Computed values

V$_2$PdAsS$_4$ in P$\bar{3}$m1 by DFT (LDA) (remark: doubtful: it includes the strain energy of another functional's geometry) => formation enthalpy -0.8 eV/atom
AuCu$_4$InSn$_2$ in Pmm2 by DFT (LDA) => formation enthalpy 0.1 eV/atom
Ni$_2$ZrGe$_2$ in I4/mmm by SCAN => formation enthalpy -0.7 eV/atom
Ti$_4$CdC$_2$P in P$\bar{6}$m2 by OFR2 => formation enthalpy -0.9 eV/atom